With DFT-PBE, we obtain for a neutral Co-on-Si antisite defect (Co$_{\mathrm{Si}}$) (next to 4 Ni) in CoNi$_3$Si$_8$ in Pmmm, no. 47 (24-atom cell, from the pure elements) (remark: doubtful: it includes the strain energy of another functional's geometry) a formation enthalpy of 0.58 eV.
With DFT-PBE, we obtain for a neutral N vacancy (V$_{\mathrm{N}}$) (site 1 of 2) in beta-Ge$_3$N$_4$ (28-atom cell) (remark: doubtful) a total spin magnetic moment of the cell of 0.499 μB and a highest spin moment of any atom of 0.060 μB.
With DFT-PBEsol, we obtain for C11b NbSi$_2$ (001) (4.1 Å film) an average nearest-neighbor distance of 2.486 Å, a film thickness measured between the outermost atomic centers of 2.428 Å and a shortest interatomic distance of 2.428 Å.
Calculations on a sheet of GaS with DFT-PBE yield an electron affinity (EA) of 3.95 eV.
Calculations on neutral H at an interstitial site (H$_{\mathrm{i}}$) in Y$_2$ScAlO$_6$ in P$\bar{6}$m2, no. 187 (30-atom cell, from the pure elements) with DFT (LDA) (remark: doubtful: it includes the strain energy of another functional's geometry) yield a formation enthalpy of 1.97 eV.
Calculations on the (001) surface of MgPb in Pmma (16.0 Å film) with EAM (force field) yield a specific surface energy of 0.48 J/m^2.
Calculations on ordered In$_{0.5}$Al$_{0.5}$Sb in P$\bar{4}$m2, no. 115 with PBE0 yield a calculated band gap E$_g$ of 2.04 eV.
Calculations on Hf incorporated on the La sublattice (Hf$_{\mathrm{La}}$) in La$_3$Al in Pm$\bar{3}$m, no. 221 (1 in 24) with DFT-PBEsol yield a unit-cell parameter a of 4.856 Å, an avg. dopant–NN distance (12 neighbors) of 3.329 Å and a change in average atomic volume of -1.578 %.
With DFT-PBE, we obtain for ordered AlAs$_{0.5}$P$_{0.5}$ in P$\bar{4}$m2, no. 115 (remark: doubtful) a ⟨ε$_∞$⟩ of 8.790 and a directionally averaged long-wavelength refractive index of 2.965.
With DFT (LDA), we obtain for S substituting for Br in a sheet of AuBr (1 in 18) a workfunction of 5.09 eV.
With DFT-PBE, we obtain for Ta$_2$O$_5$ (010) in Pmmn, no. 59 (13.0 Å film) a valence band maximum below the vacuum level of 5.32 eV.
Calculations on Ag incorporated on the Ru sublattice (Ag$_{\mathrm{Ru}}$) (site 1 of 2) in ordered W$_{0.5}$Mo$_{0.5}$Ru$_3$ in P$\bar{6}$m2, no. 187 (16.7% Ag) with WC yield a DOS near E$_F$ (about ±0.4 eV) of 0.787 states/eV per atom.